Computed values

Within r2SCAN on r2SCAN+rVV10 geometries, a surface Rh atom (bonded to 9 Rh, and to N of the adsorbate; 0.1 Å above the adsorbate-free surface's top heavy atom; one of 3 alike) beside intact adsorbed NH on bare Rh(111) (coverage 1.01 per nm²) is found to have a Bader charge of Rh (ground state) of 0.15 e and a Bader charge of Rh (with the core hole, counting its charge) of 0.01 e.
Within DFT-r2SCAN, interstitial Rh in amorphous TiO$_2$ (charge state +1, averaged over cells) (remark: a learned potential made the glass) is found to have a Bader charge of Rh (at the transition state of migration) of 0.73 e, a net spin moment (at the transition state of migration) of 0.0 μB, a distance from Rh to its nearest atom (at the transition state of migration) of 1.93 Å and a strain energy of the glass (at the transition state of migration) of 1.88 eV.
Within DFT-r2SCAN, substitutional Rh on the Ta site in ditantalum nitride in P-31m is found to have a Bader charge of Rh of -0.67 e, a magnetic moment of Rh of 0 μB, a relaxation volume of 0.0 Å³, a shortest Rh-N distance of 2.17 Å and a shortest Rh-Ta distance of 2.67 Å.
Within DFT-r2SCAN, vacancy-mediated Rh diffusion in ditungsten carbide in P-31m (substitutional on the W site, paired with V_W) is found to have a Bader charge of Rh (in the lowest state) of -0.08 e, a magnetic moment of Rh (in the lowest state) of 0 μB, a relaxation volume (in the lowest state) of -4.8 Å³ and a shortest Rh-C distance (in the lowest state) of 2.04 Å.
Within DFT-r2SCAN, substitutional Rh on the N site in Ta$_5$N$_6$ in P6$_3$/mcm is found to have a Bader charge of Rh of -0.59 e, a magnetic moment of Rh of 0 μB, a relaxation volume of 6.4 Å³, a shortest Rh-N distance of 2.42 Å and a shortest Rh-Ta distance of 2.48 Å.
interstitial Rh in amorphous GeSe (charge state +1, averaged over cells) was studied in DFT-r2SCAN (remark: a learned potential made the glass; a saddle is unconfirmed), where its Bader charge of Rh (at the transition state of migration) equals -0.16 e, its net spin moment (at the transition state of migration) equals 0.0 μB, its distance from Rh to its nearest atom (at the transition state of migration) equals 2.36 Å and its strain energy of the glass (at the transition state of migration) equals 1.44 eV.
A Rh interstitial in titanium silicon carbide in P6$_3$/mmc was studied in DFT-r2SCAN, where its Bader charge of Rh equals -1.54 e, its magnetic moment of Rh equals 0 μB, its relaxation volume equals 12.6 Å³, its shortest Rh-Si distance equals 2.28 Å and its shortest Rh-Ti distance equals 2.49 Å.
Within DFT-r2SCAN, interstitial Rh in amorphous Nb$_2$O$_5$ (q = +1, ensemble mean over amorphous models, lowest-energy site in each) (remark: a learned potential made the glass) is found to have a Bader charge of Rh of 0.76 e and a net spin moment of 0.0 μB.
Substitutional Rh on the Ni site in Ni$_2$Al$_3$ in P-3m1 was studied in DFT-r2SCAN, where its Bader charge of Rh equals -3.76 e, its magnetic moment of Rh equals 0 μB, its relaxation volume equals 5.4 Å³, its shortest Rh-Al distance equals 2.46 Å and its shortest Rh-Ni distance equals 2.76 Å.
Rh$_{\mathrm{i}}$ diffusion in titanium disilicide in Cmcm (b > c > a) was studied in DFT-r2SCAN, where its Bader charge of Rh (in the lowest state) equals -2.80 e, its magnetic moment of Rh (in the lowest state) equals 0 μB, its relaxation volume (in the lowest state) equals 24.1 Å³, its shortest Rh-Si distance (in the lowest state) equals 2.20 Å and its shortest Rh-Ti distance (in the lowest state) equals 2.80 Å.
Substitutional Rh on the O site in iridium oxide in P4$_2$/mnm was studied in DFT-r2SCAN, where its Bader charge of Rh equals 0.46 e, its magnetic moment of Rh equals 0.78 μB, its relaxation volume equals 11.1 Å³, its shortest Rh-Ir distance equals 2.24 Å and its shortest Rh-O distance equals 2.25 Å.